DFT results

zincblende Si₀.₅Ge₀.₅, interstitial germanium, ordered alloy, total magnetic moment 1 μB for q = +1 and 0 μB for q = 0, metastable configuration for q = +1
functional: HSE06 hybrid DFT
remark: one charge is never the lowest (negative U); the same atoms are lower as another defect
offset ΔQ of the potential energy curve minima for charge states +1 and 0: 4.99 amu^½ Å
ΔR_max between charge states +1 and 0: 0.65 Å

InGaZnO4 (P2/m), vacancy of Zn, with its cations ordered, net spin 1 μB at charge +1 and 0 μB at charge 0
functional: HISS
remark: one charge is never the lowest (negative U)
offset ΔQ of the potential energy curve minima for charge states +1 and 0: 3.23 amu^½ Å
ΔR_max between charge states +1 and 0: 0.26 Å

wurtzite gallium nitride, platinum-for-gallium substitution, spin magnetic moments of 3 and 2 μB in charge states 0 and -1, respectively
functional: HISS
offset ΔQ of the potential energy curve minima for charge states 0 and -1: 3.27 amu^½ Å
ΔR_max between charge states 0 and -1: 0.22 Å

monoclinic hafnium oxide, silver-for-hafnium substitution, spin magnetic moments of 0 and 1 μB in charge states -1 and -2, respectively
functional: HSE06 hybrid DFT
offset ΔQ of the potential energy curve minima for charge states -1 and -2: 3.26 amu^½ Å
ΔR_max between charge states -1 and -2: 0.25 Å

silicon-I, nitrogen–vacancy pair, spin magnetic moments of 1 and 0 μB in charge states 0 and -1, respectively
functional: r2SCAN meta-GGA
remark: the spin is unsure
offset ΔQ of the potential energy curve minima for charge states 0 and -1: 3.91 amu^½ Å
ΔR_max between charge states 0 and -1: 0.39 Å

α-quartz silica (P3₂21, #154), antimony-for-silicon substitution, spin-polarized, total moment 1 μB at charge state 0 and 0 μB at charge state -1, not the lowest-energy structure but a metastable one at charge state 0
functional: HISS
offset ΔQ of the potential energy curve minima for charge states 0 and -1: 4.07 amu^½ Å
ΔR_max between charge states 0 and -1: 0.27 Å

zincblende gallium phosphide (F4̄3m, #216), gold-for-gallium substitution, spin magnetic moments of 3 and 2 μB in charge states +1 and 0, respectively
functional: HISS
remark: the spin is unsure
offset ΔQ of the potential energy curve minima for charge states +1 and 0: 2.51 amu^½ Å
ΔR_max between charge states +1 and 0: 0.12 Å

4H-silicon carbide (P6₃mc, #186), sulfur-for-silicon substitution, k configuration on the Si sublattice, M(q = -1) = 1 μ_B, M(q = -2) = 0 μ_B
functional: HISS
offset ΔQ of the potential energy curve minima for charge states -1 and -2: 1.01 amu^½ Å
ΔR_max between charge states -1 and -2: 0.20 Å

beta-silicon nitride, cadmium-for-silicon substitution, spin magnetic moments of 1 and 0 μB in charge states -1 and -2, respectively
functional: HSE06 hybrid DFT
offset ΔQ of the potential energy curve minima for charge states -1 and -2: 1.36 amu^½ Å
ΔR_max between charge states -1 and -2: 0.09 Å

interstitial H near the a-Al₂O₃/a-In₃GaZn₂O₈ interface, 5.8 Å from interface 1 in a-Al₂O₃, bonded to 1 O for q = +1 and to 2 Al for q = -1
functional: HSE06 hybrid DFT
remark: one site in one model; one charge is only metastable; its depth differs with its charge; this method missed its lab check; includes rebonding
total mass-weighted displacement, +1/-1: 9.7 amu^½ Å

O vacancy in the vicinity of the a-InGaZnO₄/a-SiO₂ interface, 1.2 Å deep in the a-InGaZnO₄ layer measured from interface 2, bonded to 3 In
functional: HSE06 hybrid DFT
remark: one site in one model; the glass itself may hold the carrier; includes a wider rearrangement of the stack; not converged with the cell's size; a lower structure may be missing; this method missed its lab check; includes rebonding
total mass-weighted displacement, +2/0: 25.3 amu^½ Å

interstitial O near the a-HfO₂/a-SiO₂ interface, 2.2 Å into the amorphous SiO2 from interface 2, bonded to 1 O + 1 Si at charge 0, bonded to 1 Hf + 1 Si at charge -2
functional: HSE06 hybrid DFT
remark: one site in one model; a metastable level; includes a wider rearrangement of the stack; the defect moves or rebonds away from this site; not converged with the cell's size; this method missed its lab check; includes rebonding
total mass-weighted displacement, 0/-1: 26.3 amu^½ Å

germanium-I, mercury substitutional, spin magnetic moments of 1 and 0 μB in charge states -1 and -2, respectively
functional: HSE06 hybrid DFT
offset ΔQ of the potential energy curve minima for charge states -1 and -2: 1.55 amu^½ Å
ΔR_max between charge states -1 and -2: 0.05 Å

beta-gallium oxide, tellurium-for-oxygen substitution, O site type: 3 × Ga at mean 1.91 Å, spin polarization 1 μB at q = +1 and 0 μB at q = 0
functional: HISS
remark: one charge is never the lowest (negative U)
offset ΔQ of the potential energy curve minima for charge states +1 and 0: 3.65 amu^½ Å
ΔR_max between charge states +1 and 0: 0.25 Å

interstitial H near the interface of amorphous Al2O3 on β-Ga2O3(-201), 5.3 Å from interface 1 in a-Al₂O₃, bonded to 1 O for q = +1 and to 2 Al for q = -1
functional: HSE06 hybrid DFT
remark: one site in one model; one charge is only metastable; this method missed its lab check; includes rebonding
total mass-weighted displacement, +1/0: 9.8 amu^½ Å

sapphire (alumina), selenium-for-oxygen substitution, spin magnetic moments of 0 and 1 μB in charge states +6 and +5, respectively
functional: DD-r2SCAN
remark: it has rearranged away from the named sites; an unsure charge correction
offset ΔQ of the potential energy curve minima for charge states +6 and +5: 4.41 amu^½ Å
ΔR_max between charge states +6 and +5: 0.62 Å